Calculated properties

Task: estimate the DFT-PBEsol result for the (010) surface of HfZrO4 (Pc) (5.1 Å film).
Answer: electron affinity 3.8 eV

Task: estimate the SevenNet-l3i5 (machine-learned potential) result for cubic Y<sub>4</sub>In<sub>3</sub>Cu (Im-3m, cubic).
Answer: volume 26 Å³/atom

Q: What does HSE06@PBE give for neutral selenium on the tellurium site (Se<sub>Te</sub>) (site 1 of 2) in monoclinic ordered GeS<sub>0.25</sub>Se<sub>0.25</sub>Te<sub>0.5</sub> (Pm, monoclinic) (-1.5% biaxial strain in the (010) plane of the ordered structure, 32-atom supercell)?
A: The theoretical widest gap near the Fermi level is 0.388 eV and the theoretical gap between filled and empty levels is 0.388 eV.

Q: What does DFT (LDA) give for orthorhombic Pd<sub>2</sub>Pt<sub>4</sub>Ge<sub>3</sub> (010) (Amm2, orthorhombic) (5.8-Å-thick slab)?
A: The work function is 5.4 eV.

Q: What does DFT-PBE give for orthorhombic LaYZr<sub>2</sub>O<sub>7</sub> (Imma, orthorhombic)?
A: The volume is 14 Å³/atom.

Q: What does DFT-r2SCAN give for a neutral hydrogen vacancy (V<sub>H</sub>) in tetragonal Li<sub>2</sub>PtH<sub>4</sub> (I4/mmm, tetragonal) (periodic cell with 28 atoms)?
A: The net spin moment of the cell is 1 μB and the largest spin moment on one atom is 0.327 μB.

Task: estimate the DFT-PBE result for Al substituting for Zn in ZnCd3O4 (P-43m) (1 in 4) (remark: doubtful).
Answer: substitution energy -4.1 eV

Q: What does WC give for a film with its surfaces parallel to the (0001) planes of Fe<sub>3</sub>Ni<sub>2</sub> (~8 Å thick ({111} of the parent cubic lattice), outermost Fe replaced by Ru)?
A: The density of states within about 0.2 eV of the Fermi level is 1.194 states/eV per atom, the spin polarisation near the Fermi level is -37.52 % and the largest spin moment on one atom is 2.717 μB.

Q: What does HSE06@PBE give for a sheet of InGaSeTe (R3m) (2 layers)?
A: The theoretical smallest direct gap is 0.869 eV.

Q: What does optB86b-vdW give for rhombohedral V<sub>3</sub>BiSb (R-3m, rhombohedral) (remark: doubtful: it includes the strain energy of another functional's geometry)?
A: The energy of formation is 0.0 eV/atom.

As measured, YB4 (P4/mbm) has a formation enthalpy of -261.7 kJ/mol, or -0.5425 eV/atom (UB4 type, 298 K, reaction calorimetry with Pt).
Q: What does DFT (LDA) give for tetragonal YB<sub>4</sub> (P4/mbm, tetragonal)?
A: The energy of formation is -0.6 eV/atom.

Task: estimate the DFT-PBEsol result for C16 Al<sub>2</sub>Cu (100) (12.0-Å-thick slab).
Answer: work function 4.4 eV

Q: What does MACE-MPA-0 (machine-learned potential) give for Sb substituting for Mo (site 2 of 2) in ZrNbMo2S8 (P3m1) (1 in 6) (remark: doubtful: it includes the strain energy of another functional's geometry)?
A: The substitution energy is 4.5 eV.

Q: What does PBE+D3(BJ) give for a two-dimensional (2D) nanosheet of monoclinic Zr<sub>3</sub>TaSe<sub>8</sub> (P2/m, monoclinic) (thickness 1 layer)?
A: The work function is 5.0 eV.

Q: What does DFT-PBEsol give for pyrite-type PdSe<sub>2</sub> (100) (9.3-Å-thick slab)?
A: The mean distance to the nearest neighbour is 2.453 Å, the distance between the film's outermost nuclei is 7.706 Å and the shortest distance between two atoms is 2.391 Å.

Task: estimate the DFT-PBEsol result for trigonal ordered Mg<sub>0.5</sub>Cd<sub>0.5</sub>Se (11-20) (P3m1, trigonal) (10.7-Å-thick slab).
Answer: ionization energy 5.9 eV

Task: estimate the rev-vdW-DF2 result for LaCu2Ge2 (I4/mmm).
Answer: density of states within about 0.2 eV of the Fermi level 0.274 states/eV per atom

Task: estimate the PBE+D3(BJ) result for orthorhombic MoReS<sub>4</sub> (Pmma, orthorhombic).
Answer: volume 17 Å³/atom

Task: estimate the DFT-PBEsol result for neutral cobalt on the vanadium site (Co<sub>V</sub>) in half-Heusler VCoSb (periodic cell with 24 atoms) (remark: doubtful).
Answer: mean outward shift of the defect site's first shell of neighbours 0.121 Å and largest shift of a host atom 0.121 Å

Task: estimate the DFT (LDA) result for a sheet of CrBr3 (R-3) (1 layer).
Answer: ionization energy 6.3 eV

Task: estimate the DFT-PBE result for rhombohedral TiTaCN (11-20) (R3m, rhombohedral) (4.6-Å-thick slab).
Answer: work function 3.6 eV

Task: estimate the PBE+D3(BJ) result for a neutral boron vacancy (V<sub>B</sub>) in trigonal AlBNP (P3m1, trigonal) (periodic cell with 36 atoms).
Answer: mean outward shift of the defect site's first shell of neighbours -0.068 Å and largest shift of a host atom 0.405 Å

Task: estimate the PBE0 result for trigonal HfSSe (P-3m1, trigonal).
Answer: theoretical widest gap near the Fermi level 1.926 eV and theoretical gap between filled and empty levels 1.926 eV

Q: What does HSE06@PBE give for trigonal ordered AlAs<sub>0.5</sub>P<sub>0.5</sub> (11-20) (P3m1, trigonal) (7.8-Å-thick slab)?
A: The ionization energy is 6.1 eV.

Task: estimate the DFT (LDA) result for a two-dimensional (2D) nanosheet of rhombohedral GeSb<sub>2</sub>STe<sub>3</sub> (R3m, rhombohedral) (2 monolayers) (remark: doubtful).
Answer: electron affinity 5.3 eV

Task: estimate the DFT-PBE result for the (001) surface of rock-salt ZnO (Fm-3m) (10.8 Å film).
Answer: surface energy 0.6 J/m2

Task: estimate the DFT-PBEsol result for monoclinic Co<sub>6</sub>Pd (100) (C2/m, monoclinic) (11.8-Å-thick slab).
Answer: work function 4.4 eV

Task: estimate the PBE+D3(BJ) result for a two-dimensional (2D) nanosheet of monoclinic WMo<sub>2</sub>S<sub>3</sub>Se<sub>3</sub> (Cm, monoclinic) (thickness 1 layer).
Answer: mean distance to the nearest neighbour 2.445 Å, height between the outermost atoms 3.439 Å, lattice constant a 3.216 Å and lattice constant b 16.70 Å

Q: What does DFT-PBE give for hexagonal Pd<sub>3</sub>Zn (P6<sub>3</sub>/mmc, hexagonal)?
A: The lattice constant a is 5.550 Å, the lattice constant c is 4.502 Å, the density is 10.64 g/cm³, the mean distance to the nearest neighbour is 2.750 Å and the shortest distance between two atoms is 2.749 Å.

Task: estimate the HSE06@PBE result for hexagonal ordered Sn<sub>0.5</sub>Si<sub>0.5</sub>C (P6<sub>3</sub>mc, hexagonal).
Answer: theoretical widest gap near the Fermi level 1.948 eV and theoretical gap between filled and empty levels 1.948 eV

Task: estimate the DFT-PBEsol result for orthorhombic PdNiSi<sub>2</sub> (Pmn2<sub>1</sub>, orthorhombic).
Answer: density of states within about 0.2 eV of the Fermi level 0.266 states/eV per atom

Task: estimate the DFT-PBEsol result for orthorhombic FeNiB<sub>2</sub> (010) (Pmc2<sub>1</sub>, orthorhombic) (7.8-Å-thick slab).
Answer: density of states within about 0.2 eV of the Fermi level 0.632 states/eV per atom, spin polarisation near the Fermi level -31.74 % and largest spin moment on one atom 1.118 μB